DFT results

PBEsol run on cubic MnAuCuAl (F-43m) finished: bulk modulus B = 144 GPa
PBEsol run on rhombohedral Y2PTe (R3m) finished: bulk modulus B = 79 GPa
MACE-MPA-0 (machine-learned potential) run on orthorhombic In2Al3P3As2 (Imm2) finished: bulk modulus B = 78 GPa
PBEsol run on rhombohedral InGa4PAs4 (R3m) finished: bulk modulus B = 67 GPa
MACE-MPA-0 (machine-learned potential) run on tetragonal Fe6Co2Pd3Ni (P4mm) finished: bulk modulus B = 166 GPa
PBEsol run on hexagonal Y3IrAu2In3 (P-62m) finished: bulk modulus B = 103 GPa
PET-OMat-S (machine-learned potential) run on tetragonal Rh4Ni3Ge (I4/mmm) finished: bulk modulus B = 209 GPa
r2SCAN run on tetragonal IrNiO4 (I41md) (remark: doubtful) finished: bulk modulus B = 226 GPa
r2SCAN run on Sr4Ca4Si3Ge (I4mm) finished: bulk modulus B = 34 GPa
HSE06 run on orthorhombic Au2CuSn3 (Cmcm) finished: bulk modulus B = 81 GPa
PBEsol run on orthorhombic Pt3PdNi2Si6 (Pmm2) finished: bulk modulus B = 190 GPa
r2SCAN run on monoclinic La4PdRh3 (Cm) finished: bulk modulus B = 78 GPa
PBEsol run on tetragonal TiV3 (P4/nmm) finished: bulk modulus B = 164 GPa
PET-OMat-S (machine-learned potential) run on cubic BaPdGe (P213) finished: bulk modulus B = 55 GPa
PBEsol run on rhombohedral CoGe (R-3m) finished: bulk modulus B = 174 GPa
PET-OMat-S (machine-learned potential) run on orthorhombic Sc8BiSbSe6 (Cmmm) finished: bulk modulus B = 73 GPa
r2SCAN run on monoclinic Hg2Zn2S3Se (Cm) finished: bulk modulus B = 64 GPa
PET-MAD-S 1.6 (machine-learned potential) run on FrAsSe3 (P21) finished: bulk modulus B = 15 GPa
SevenNet-0 (machine-learned potential) run on orthorhombic LiCuAg3Zn4 (Imm2) finished: bulk modulus B = 78 GPa
MACE-MPA-0 (machine-learned potential) run on tetragonal CoNi2Sb (P4/mmm) finished: bulk modulus B = 165 GPa
PBEsol run on rhombohedral Ta6Nb (R-3) finished: bulk modulus B = 204 GPa
r2SCAN run on cubic Ti6PdSb (Pm-3) finished: bulk modulus B = 134 GPa
MACE-MPA-0 (machine-learned potential) run on orthorhombic V4Ru8GaSi3 (Pmmm) finished: bulk modulus B = 269 GPa
MACE-MPA-0 (machine-learned potential) run on Sr2GaSbP (P21/m) finished: bulk modulus B = 32 GPa